DFT results

Q: What does r2SCAN+rVV10 give for the band of the rock of CH3 bonded to C (mixed with the twist of CH2 bonded to C and Zn; the 5th highest in wavenumber of 5 such; one mode per cell) at the reacting site after the step ZnEt2 → ZnEt* + Et* on bare (110)-oriented Mo (1.1 nm² surface cell) (remark: the product may have lower forms)?
A: The weight of the assigned motion in the band is 53 %.

Q: What does r2SCAN+rVV10 give for the band of the rock of SiH3 bonded to Si (one mode per cell) at the reacting site after the step Si2H6(g) → Si2H5* + H* (at the two atoms of one dimer (bare Si and bare C)) on adsorbate-free Si(001)-(2x1) (2.4 nm² surface cell) (remark: the product may have lower forms)?
A: The weight of the assigned motion in the band is 63 %.

Q: What does r2SCAN+rVV10 give for the band of the Si-O stretch of O bonded to two Hf and Si (mixed with the skeletal bend at Si bonded to three C and O; one mode per cell) at the reacting site after the step O-H* + SiMe3(NMe2) → O-SiMe3* + HNMe2 on hydroxylated m-HfO₂(001) (7.6 μ-OH per nm²) (1.1 nm² surface cell) (remark: the product may have lower forms)?
A: The weight of the assigned motion in the band is 61 %.

Q: What does r2SCAN+rVV10 give for the band of the skeletal bend at CH bonded to two C and Rh (the 2nd highest in wavenumber of 3 such; 2 modes per cell) at the reacting site before the step C5H5* + H* → CpH (earlier: CpH dissociates at a bond to H) on bare (111)-oriented Rh (1.0 nm² surface cell)?
A: The weight of the assigned motion in the band is 74 %.

Task: estimate the r2SCAN+rVV10 result for the band of the bend of CH bonded to two C and two W (mixed with the bend of CH bonded to two C and W; C-C stretch of CH bonded to two C and W; the 2nd highest in wavenumber of 5 such; one mode per cell) at the reacting site after the step RuCp2 → Ru(C5H5)* + C5H5* on bare (110)-oriented W (1.1 nm² surface cell) (remark: the product may have lower forms).
Answer: weight of the assigned motion in the band 45 %

Q: What does r2SCAN+rVV10 give for the band of the antisymmetric Si-C stretch of CH3 bonded to Si (mixed with the motion of the slab's own bonds; rock of CH3 bonded to Si; 2 modes per cell) at the reacting site before the step O-SiMe3* + AlMe3 → O-AlMe2* + SiMe4 (earlier: SiMe3(NMe2) binds at O-H and loses NMe2 as HNMe2) on α-cristobalite SiO₂(101) surface with 4.9 single silanol groups per nm² (1.6 nm² surface cell) (remark: less sure, as it couples to atoms that were held)?
A: The weight of the assigned motion in the band is 27 %.

Task: estimate the r2SCAN+rVV10 result for the band of the umbrella of CH3 bonded to N (mixed with the antisymmetric deformation of CH3 bonded to N; 2 modes per cell) at the reacting site after the step SiMe3(NMe2) → SiMe3* + NMe2* on adsorbate-free hexagonal La₂O₃(0001) (1.2 nm² surface cell) (remark: the product may have lower forms).
Answer: weight of the assigned motion in the band 71 %

Q: What does r2SCAN+rVV10 give for the band of the wag of H bonded to Ru and Si (mixed with the symmetric Ru-Si stretch of SiH bonded to three Ru; the lower in wavenumber of 2 such; one mode per cell) at the reacting site before the step Cl* + SiH3* → SiH3Cl (earlier: SiH3Cl dissociates at its bond to Cl) on bare Ru(0001) (1.0 nm² cell)?
A: The weight of the assigned motion in the band is 59 %.